Relaxed structures from a DFT study of N on O's site near the interface of SiO2 on the polar faces of Al0.25Ga0.75N

They can include metastable forms and reference structures, such as a clean host or a free molecule. Learned potentials proposed many of the starting structures, and made any amorphous part.

A periodic cell (Al40Ga118H12N151O145Si66, charge +3), relaxed in HSE06:
532
Lattice="11.0371 11.4701 0 -11.9201 11.4701 0 0.8757 -0.6175 24.9292" pbc="T T T"
N 2.293 8.851 0.442
N -3.022 7.231 0.476
N -3.417 18.653 0.489
N 1.867 20.254 0.517
N -2.061 4.174 0.646
N 4.636 11.069 0.576
N 3.303 5.725 0.714
N 0.157 6.458 0.7
N -6.085 7.94 0.716
N 5.429 7.947 0.684
N -2.535 15.622 0.699
N 5.806 16.364 0.732
N 2.86 17.162 0.738
N -0.284 17.883 0.735
N 1.056 3.396 0.833
N -0.756 9.582 0.827
N 7.81 10.341 0.828
N -3.755 10.368 0.847
N -6.882 11.037 0.845
N -9.941 11.869 0.846
N 6.808 13.38 0.845
N -5.688 16.371 0.764
N -1.038 1.136 0.893
N 1.431 11.888 0.875
N -1.567 12.601 0.938
N -4.719 13.368 0.914
N -7.797 14.131 0.946
N 0.584 14.851 0.871
N -1.148 21.025 0.856
N 3.7 14.157 0.952
Ga -3.445 5.418 1.222
Ga -1.199 7.724 1.222
Ga 4.095 9.314 1.209
Ga -1.619 19.172 1.245
Ga -0.315 4.703 1.324
Ga 1.918 7.045 1.263
Ga -4.286 8.535 1.331
Ga 7.231 8.533 1.296
Al -10.412 10.04 1.3
Al 1.034 10.072 1.276
Ga 6.365 11.563 1.335
Ga 3.305 12.313 1.307
Ga -3.89 16.891 1.27
Ga 1.473 18.449 1.315
Al 0.649 1.649 1.438
Ga -2.43 2.395 1.358
Ga 2.801 3.986 1.423
Al 5.018 6.198 1.385
Ga -7.413 9.236 1.354
Al -2.026 10.859 1.437
Al 9.511 10.863 1.422
Ga -2.921 13.865 1.432
Ga 2.347 15.419 1.44
Ga -0.779 16.146 1.371
Al 4.582 17.626 1.388
Ga -5.124 11.575 1.494
Ga -8.172 12.327 1.482
Al 0.138 13.116 1.474
Ga 5.481 14.636 1.488
Ga -6.024 14.652 1.526
N -3.442 5.455 3.217
N 1.972 7.018 3.244
N -1.212 7.726 3.2
N 7.161 8.492 3.242
N 4.103 9.233 3.208
N 1.09 9.983 3.192
N -3.89 16.922 3.249
N -1.644 19.188 3.22
N 0.669 21.455 3.216
N 0.653 1.639 3.302
N -0.302 4.692 3.265
N 5.006 6.228 3.279
N -4.331 8.495 3.272
N -7.38 9.211 3.31
N -2.054 10.793 3.31
N 9.453 10.802 3.294
N 6.334 11.563 3.283
N 3.281 12.324 3.279
N 0.171 13.11 3.333
N 8.545 13.878 3.306
N -0.76 16.153 3.307
N 4.565 17.686 3.287
N 1.526 18.472 3.286
N 2.818 4.003 3.354
N -5.149 11.565 3.401
N -8.197 12.335 3.392
N -2.957 13.876 3.371
N -6.02 14.683 3.431
N 5.473 14.675 3.398
N 2.364 15.462 3.37
Ga 1.035 3.442 3.93
Ga -2.085 4.211 3.896
Al 3.261 5.761 3.906
Ga 0.163 6.486 3.857
Ga -2.968 7.221 3.886
Al -6.052 7.971 3.908
Al 5.423 8.001 3.857
Al 2.381 8.765 3.87
Ga -0.704 9.504 3.857
Ga 7.66 10.283 3.895
Ga 4.575 11.025 3.904
Ga -9.985 11.79 3.923
Ga 1.507 11.797 3.87
Ga -1.606 12.589 3.942
Ga 9.89 12.603 3.899
Ga 6.78 13.346 3.942
Ga 3.687 14.121 3.94
Ga -2.536 15.682 3.942
Al 5.884 16.441 3.911
Al -5.605 16.459 3.933
Al 2.822 17.209 3.926
Ga -0.285 17.943 3.892
Ga -3.413 18.699 3.89
Al 1.925 20.214 3.926
Ga -1.144 20.971 3.859
Ga -3.814 10.266 3.962
Ga -6.908 11.009 3.991
Ga -4.714 13.364 4.015
Ga -7.8 14.152 3.995
Ga 0.587 14.901 3.956
N -2.039 4.216 5.844
N 3.23 5.758 5.806
N 0.185 6.454 5.83
N -2.961 7.246 5.84
N -6.062 8.02 5.811
N 5.411 8.029 5.767
N 2.401 8.741 5.797
N -0.711 9.517 5.807
N 7.614 10.31 5.849
N 1.494 11.811 5.816
N 9.873 12.59 5.832
N -5.602 16.445 5.826
N 5.883 16.441 5.807
N 2.79 17.227 5.827
N -3.409 18.715 5.838
N 1.951 20.203 5.843
N -1.154 20.981 5.808
N 0.996 3.449 5.859
N -3.858 10.305 5.908
N -6.888 11.001 5.94
N 4.594 11.01 5.869
N -9.993 11.804 5.859
N -1.611 12.581 5.877
N -4.737 13.317 5.941
N 6.75 13.312 5.878
N -7.809 14.128 5.923
N 3.673 14.12 5.879
N 0.551 14.914 5.884
N -2.487 15.685 5.884
N -0.259 17.919 5.862
Al -0.3 4.7 6.431
Al 1.925 6.987 6.408
Ga -1.176 7.739 6.436
Al 4.139 9.258 6.435
Ga 1.057 10.032 6.437
Ga 9.415 10.791 6.413
Ga 8.534 13.872 6.432
Al 1.48 18.444 6.441
Ga -1.631 19.206 6.443
Ga 0.596 1.636 6.453
Ga 2.77 3.972 6.461
Ga -3.401 5.457 6.498
Ga 5.005 6.256 6.499
Ga -4.301 8.5 6.514
Ga 7.167 8.512 6.482
Al -7.345 9.239 6.476
Ga -2.049 10.78 6.463
Al -5.155 11.558 6.506
Al 6.319 11.562 6.46
Ga -8.228 12.317 6.493
Ga 3.257 12.312 6.465
Ga 0.174 13.092 6.462
Ga -2.941 13.872 6.473
Ga -6.026 14.67 6.517
Ga 5.456 14.654 6.476
Ga 2.341 15.425 6.454
Al -0.742 16.164 6.457
Ga -3.848 16.938 6.519
Ga 4.57 17.703 6.511
Ga 0.598 21.488 6.465
N -0.301 4.667 8.316
N 1.93 6.961 8.313
N 9.408 10.779 8.345
N 8.524 13.858 8.35
N -0.746 16.138 8.34
N 0.622 1.591 8.389
N 2.803 3.922 8.394
N -1.201 7.763 8.38
N 7.123 8.48 8.446
N -7.313 9.217 8.392
N 4.174 9.232 8.351
N 1.066 10.091 8.405
N -2.051 10.768 8.407
N -5.165 11.573 8.403
N 6.306 11.583 8.356
N 3.226 12.359 8.422
N 0.205 13.052 8.407
N -2.952 13.856 8.393
N 5.42 14.699 8.433
N 2.369 15.395 8.389
N 1.483 18.435 8.351
N -1.667 19.223 8.384
N 0.601 21.546 8.441
N -3.449 5.436 8.45
N 5.054 6.245 8.495
N -4.341 8.481 8.484
N -8.258 12.352 8.453
N -6.058 14.696 8.473
N -3.894 16.909 8.471
N 4.617 17.709 8.504
Ga 0.121 6.459 8.917
Ga 2.384 8.757 8.9
Ga 9.843 12.574 8.945
Al 3.673 14.148 8.932
Al -7.813 14.156 8.942
Ga -0.337 17.935 8.935
Ga 1.934 20.222 8.942
Ga 1.021 3.397 9.02
Ga -2.068 4.161 8.996
Ga 3.272 5.688 9.03
Ga -0.698 9.521 9.036
Ga -3.832 10.281 9.016
Ga 7.633 10.286 8.977
Ga -6.922 11.024 9.011
Ga 4.556 11.042 9.005
Al -10.003 11.849 8.975
Al 1.511 11.841 9.016
Ga -1.606 12.584 8.958
Ga -4.716 13.374 9.034
Ga 6.759 13.379 9.006
Ga 0.593 14.869 9.019
Ga -2.511 15.642 9.022
Ga 2.833 17.153 9.042
Ga -1.214 20.994 9.009
Ga -2.952 7.217 9.077
Al 5.415 8.009 9.142
Al -5.605 16.429 9.143
Al 5.878 16.415 9.134
Ga -3.428 18.705 9.096
Al -6.055 7.992 9.155
N 0.159 6.48 10.839
N 2.357 8.685 10.845
N 9.835 12.583 10.847
N -7.848 14.175 10.79
N 3.64 14.197 10.773
N -2.046 4.097 10.908
N 7.659 10.29 10.893
N -9.993 11.852 10.921
N -1.611 12.603 10.866
N -2.493 15.573 10.938
N -0.304 17.969 10.855
N 1.893 20.186 10.932
N 0.989 3.306 10.964
N 3.199 5.713 11.019
N -2.919 7.212 11.012
N -0.657 9.564 11.032
N -3.812 10.306 10.972
N -6.96 11.011 11.013
N 4.521 11.022 10.993
N 1.538 11.857 10.972
N -4.672 13.354 11.002
N 6.807 13.382 10.955
N 0.555 14.799 10.961
N 2.757 17.212 11.028
N -3.41 18.702 11.037
N -1.196 21.031 10.996
N -6.117 8.068 11.138
N 5.333 8.074 11.135
N -5.61 16.4 11.107
N 5.873 16.4 11.105
Al 1.873 6.948 11.172
Al 1.412 18.425 11.201
Ga -8.199 12.42 11.331
Ga 0.591 21.524 11.306
Ga -2.019 10.836 11.441
Al 0.512 1.552 11.519
Ga -0.286 4.669 11.497
Ga 1.165 10.046 11.488
Ga 9.38 10.842 11.518
Ga -5.178 11.578 11.52
Ga 6.334 11.585 11.507
Ga 3.35 12.462 11.456
Al 0.124 13.039 11.517
Al -2.901 13.838 11.54
Al 8.57 13.837 11.534
Ga -0.722 16.15 11.511
Ga -4.239 8.484 11.613
Ga 5.378 14.546 11.573
Ga -6.105 14.561 11.569
Ga 2.308 15.367 11.648
Ga 2.732 3.887 11.659
Ga -3.309 5.386 11.662
Ga -1.134 7.721 11.716
Ga 7.201 8.543 11.67
Al -7.505 9.31 11.717
Al 3.944 9.336 11.659
Ga -3.763 16.878 11.678
Ga -1.625 19.202 11.72
Ga 4.963 6.221 11.805
Ga 4.531 17.68 11.811
O 4.665 13.484 13.034
O 0.245 0.946 13.13
O 2.776 9.713 13.12
O -6.711 13.53 13.056
H 2.809 3.757 13.183
O -0.072 5.13 13.232
H -0.897 7.848 13.23
O -0.175 12.543 13.161
O -2.68 13.564 13.244
O 8.889 13.608 13.223
H 2.36 15.254 13.172
O -0.496 16.628 13.245
H -1.384 19.35 13.231
O -8.295 9.639 13.287
O 6.494 11.386 13.273
O -2.756 5.223 13.375
O -3.739 8.766 13.384
O 7.541 8.916 13.432
O -5.111 11.059 13.393
O -3.178 16.744 13.386
O 4.953 6.069 13.637
O -2.308 11.04 13.598
O 4.52 17.609 13.644
O 9.09 11.042 13.669
Si 9.873 12.547 13.916
Si -1.589 12.605 13.913
Si -3.7 10.222 13.966
Si 7.51 10.408 14.015
Si -1.362 5.199 14.178
Si -1.786 16.73 14.188
Si 4.776 13.72 14.65
Si -6.633 13.9 14.623
O 3.205 7.652 14.683
Si 3.065 9.25 14.691
O -5.541 15.097 14.747
Si -8.235 9.296 14.878
O 5.94 14.861 14.854
Si 4.127 6.352 14.988
O 4.486 9.931 14.965
Si -5.715 11.108 15.008
O 2.994 19.2 15.049
O 3.296 14.149 15.145
Si 3.772 17.788 15.058
O -1.235 3.974 15.221
O -1.362 6.511 15.166
O -8.092 14.156 15.245
O -1.698 15.479 15.21
O 2.599 16.671 15.245
O -1.764 18.03 15.187
O 3.044 5.175 15.304
O -6.917 10.136 15.364
O -6.024 12.605 15.426
O -0.813 1.423 15.452
O -4.271 10.484 15.462
O 5.158 12.436 15.532
O -1.294 12.925 15.464
O 6.979 10.493 15.551
O 1.226 3.156 15.707
O 0.746 14.679 15.744
O 1.962 9.59 15.832
Si 2.286 15.195 15.835
Si 2.736 3.703 15.889
O -3.668 5.495 15.946
O -9.489 9.658 15.854
Si 5.423 10.887 15.866
O -4.161 17.195 15.881
Si -0.353 2.897 15.999
Si -0.824 14.411 16.004
Si -4.788 15.699 16.044
Si 6.733 15.453 16.141
Si -2.497 6.6 16.288
Si -2.921 18.208 16.28
O -6.301 6.398 16.389
O 5.032 6.609 16.354
O -2.82 8.22 16.474
O 8.726 8.331 16.5
O -0.492 9.559 16.568
O -3.771 14.595 16.648
O 7.785 14.389 16.746
O -0.942 21.222 16.653
Si 1.03 9.394 17.146
O -5.953 15.805 17.168
Si 0.58 20.927 17.154
Si -1.925 9.316 17.26
O 5.61 15.614 17.303
Si 9.531 9.458 17.352
O 4.954 10.586 17.374
O 2.613 15.248 17.395
O 2.983 3.743 17.474
O -2.707 10.763 17.455
O -0.778 2.983 17.571
O -1.324 14.477 17.569
Si 5.577 5.817 17.689
O 8.625 10.766 17.661
O -5.735 10.973 17.692
O -2.461 17.68 17.743
O -1.959 6.198 17.759
Si 5.227 17.115 17.757
O 1.13 7.966 17.943
O 0.648 19.449 17.875
Si -2.89 14.516 17.998
Si -2.326 2.91 18.088
O 1.37 10.575 18.216
O -10.006 10.566 18.279
O 6.905 6.334 18.516
O -4.498 6.231 18.554
O 4.377 5.646 18.748
N -5.181 11.221 18.717
Si -3.303 11.519 18.721
O -3.254 13.092 18.734
Si 3.107 4.645 18.787
O -1.623 8.92 18.797
Si 2.705 16.07 18.757
O 4.003 17.046 18.8
O -1.982 20.411 18.837
Si -2.977 5.741 18.937
Si 4.939 11.06 18.917
O 8.503 13.042 18.943
O 1.416 17.042 18.9
Si -3.505 17.293 18.917
O -2.792 4.139 19.049
O 1.795 5.561 18.988
Si 8.04 11.508 19.002
O -3.365 15.664 19.034
O 4.033 12.4 19.095
O 6.464 11.441 19.218
Si 0.923 18.542 19.212
Si 1.407 7.099 19.309
O -7.391 12.468 19.463
O 4.4 9.804 19.812
Si -10.246 11.119 19.785
Si 1.184 11.091 19.752
O 2.858 14.895 19.837
O 3.345 3.526 19.937
O 2.041 1.218 19.996
O 2.674 7.779 20.035
O -6.968 9.736 20.034
Si -6.503 11.265 20.049
O 1.645 12.612 19.997
O 2.139 19.315 19.968
Si -1.58 9.85 20.126
O -2.944 10.775 20.092
O -0.39 10.925 20.123
Si 3.117 13.323 20.081
Si 9.968 9.829 20.196
O 11.203 10.866 20.232
O -0.339 18.341 20.227
O -2.517 6.462 20.299
O 0.123 6.996 20.32
O 8.66 10.746 20.293
Si -8.482 13.445 20.273
O -3.007 17.966 20.287
Si 3.248 9.122 20.727
Si -8.285 9.058 20.788
O 2.015 10.174 20.782
O -9.287 10.327 20.836
Si -1.713 18.577 21.048
Si -1.293 7.167 21.076
O -1.544 8.764 21.284
O -1.835 20.167 21.316
O -5.891 11.709 21.463
O 3.886 13.361 21.495
O -7.878 13.42 21.791
O 5.353 11.229 22.099
O -7.893 8.601 22.272
O 3.633 8.72 22.26
Si -6.64 12.727 22.524
O -1.419 6.577 22.606
Si 4.781 12.629 22.596
O -1.807 17.919 22.556
O 5.359 4.189 23.222
O -0.024 4.374 23.229
O 1.567 7.33 23.235
O 6.18 8.644 23.151
O 4.957 15.752 23.204
O -1.073 1.94 23.34
O -2.699 4.035 23.343
O 2.769 4.715 23.346
O -5.549 8.732 23.265
O -0.451 15.711 23.289
O 1.141 18.684 23.285
O -4.139 6.339 23.391
O -5.521 13.414 23.404
O -1.773 13.382 23.402
O 5.949 13.426 23.388
O -3.145 15.573 23.378
O 2.331 16.097 23.381
O -4.496 17.737 23.411
O 1.792 0.795 23.471
O 4.707 6.615 23.531
Ga 6.053 10.383 23.515
O -7.422 11.539 23.502
O 1.075 12.344 23.515
O -2.908 8.422 23.556
Si 2.689 8.409 23.56
O 8.781 8.352 23.563
O 10.39 10.379 23.611
O -1.347 10.451 23.554
O -3.985 10.93 23.584
O 7.797 10.92 23.554
O 4.155 18.111 23.589
Si 2.295 19.712 23.633
Ga 1.207 5.598 23.676
Si -2.589 6.853 23.686
O 1.961 9.873 23.691
O 3.659 12.121 23.726
Ga 6.582 15.177 23.714
Ga 0.765 16.955 23.721
Si -2.937 18.237 23.677
Ga -0.026 0.592 23.847
Si -1.235 3.478 23.753
Si 4.218 5.093 23.845
Si 6.17 7.252 23.84
O -9.461 9.729 23.758
Si -1.73 14.923 23.815
Ga -4.893 15.28 23.764
Si -5.403 7.282 23.878
Ga -5.682 10.382 23.903
Ga -0.665 12.08 23.895
Si 3.767 16.532 23.869
Si -2.784 9.946 24.004
Si 8.913 9.886 23.987
Si -9.043 11.251 24.027
Si 2.253 11.422 24.049
H 1.975 2.778 24.74
H 0.078 9.049 24.737
H -3.879 12.695 24.822
H 7.63 12.722 24.752
H 1.489 14.218 24.777
H -0.318 20.498 24.766
H -6.777 13.532 24.867
H 4.67 13.577 24.868
